First-principles data

monoclinic Na2CO3, -0.75% isotropic strain within the (001) plane by PBEsol => energy relative to the unstrained cell 0.487 meV/atom, mean in-plane stress, positive in tension -0.879 GPa
Na2LiS3 (space group Amm2), -2% isotropic strain within the (001) plane by SevenNet-l3i5 (machine-learned potential) => volume 20.5 Å³ per atom
Hf6CoNi3Si6 (space group Cm) by PW91 => density of states within about 0.4 eV of the Fermi level 0.529 states/eV per atom
ordered GaTe0.25Se0.75 (space group P3m1), +0.8% isotropic strain within the (0001) plane by HSE06@PBE => theoretical smallest direct gap 0.899 eV
gamma-Sn3N4, 12 GPa by PBE => mean electron mass 0.12 electron masses
Ti3Nb2N5 (space group Immm), +1% isotropic strain within the (001) plane by PBE => density of states within about 0.2 eV of the Fermi level 0.470 states/eV per atom
Pb2TiRuO6 (space group Pmm2), same cell size and shape as Ba2TiRuO6 by LDA (remark: doubtful) => largest spin moment on one atom 0.000 μB
Be12Ta (space group I4/mmm) by PBE => volume 8.6 Å³ per atom
Ga2Al2As3Bi (space group Pm) by PBE => shortest distance from Ga to its first shell of neighbours 2.528 Å, longest distance from Ga to its first shell of neighbours 2.686 Å
3C-SiC, +1% isotropic strain within the (111) plane by PBEsol => static permittivity 10.5 [experiment: unstrained SiC (3C, F-43m): static permittivity = 10]
Li16Nb2N8O (space group R-3) by PBE => volume 9.7 Å³ per atom
CdMnTe2 (space group Cm), uniaxial strain ε = +3% along [100] by PBE+U => net moment 0.00 μB per atom